DFT results

Q: What does PBE give for orthorhombic titanium cobalt nickel germanide Ti2CoNiGe2 (Pmn2_1, No. 31) (+1.2% biaxial strain parallel to (001))?
A: The density of states N(E) averaged over approximately EF ± 0.4 eV is 0.749 states/eV per atom, the total energy per atom referenced to zero strain is 2.854 meV/atom and the average in-plane normal stress (+ tensile, − compressive) is 2.799 GPa.

Task: estimate the PBE result for YW6P4Cl4 (P-1) (-0.8% uniaxial strain along [010]).
Answer: density of states N(E) averaged over approximately EF ± 0.4 eV 0.258 states/eV per atom, total energy per atom referenced to zero strain 0.610 meV/atom and uniaxial stress σ (positive in tension) -1.211 GPa

Task: estimate the LDA result for HfNbSi2C4 (P3m1) (+1.5% uniaxial strain along [0001], other dimensions held).
Answer: density of states N(E) averaged over approximately EF ± 0.4 eV 0.269 states/eV per atom

Q: What does LAK give for orthorhombic hafnium zirconium carbide Hf2ZrC3 (Cmmm, No. 65)?
A: The density of states N(E) averaged over approximately EF ± 0.4 eV is 0.109 states/eV per atom.

Q: What does r²SCAN+D3(BJ) give for trigonal niobium molybdenum sulfide NbMoS4 (P-3m1, No. 164) (remark: doubtful: the average over energy may be far from the value at the Fermi level itself, and can even change the other way)?
A: The density of states N(E) averaged over approximately EF ± 0.4 eV is 0.341 states/eV per atom.

Q: What does TPSS give for PtNi5 (Cmmm) (spins ferromagnetic)?
A: The density of states N(E) averaged over approximately EF ± 0.4 eV is 1.423 states/eV per atom, the spin polarization around the Fermi energy is -62.95 % and the highest spin moment of any atom is 0.709 Bohr magnetons.

Task: estimate the PBE result for trigonal Ag3 Bi2 O6 Sb1 (P-3m1, No. 164).
Answer: density of states N(E) averaged over approximately EF ± 0.4 eV 0.121 states/eV per atom

Q: What does r2SCAN give for TiAl (Pnma)?
A: The density of states N(E) averaged over approximately EF ± 0.4 eV is 0.624 states/eV per atom.

Q: What does PBE give for trigonal hafnium zirconium niobium telluride Hf2ZrNbTe8 (P-3m1, No. 164)?
A: The density of states N(E) averaged over approximately EF ± 0.4 eV is 0.412 states/eV per atom.

Q: What does PBE+D2 give for rhombohedral Y2Zn17 intermetallic (R-3m, No. 166) (ε_[0001] = +2.4%, uniaxial)?
A: The density of states N(E) averaged over approximately EF ± 0.4 eV is 0.237 states/eV per atom.

Task: estimate the PBEsol result for monoclinic tungsten molybdenum nitride WMo2N3 (C2/m, No. 12).
Answer: density of states N(E) averaged over approximately EF ± 0.4 eV 0.452 states/eV per atom, polycrystalline shear modulus in the Voigt-Reuss-Hill approximation 244.3 GPa and Young's modulus E in the Hill approximation 606.8 GPa

Q: What does PBEsol give for tetragonal Hf2VRh intermetallic (P4/mmm, No. 123) (P4/mmm ordering, 33% unlike pairs)?
A: The density of states N(E) averaged over approximately EF ± 0.4 eV is 1.055 states/eV per atom.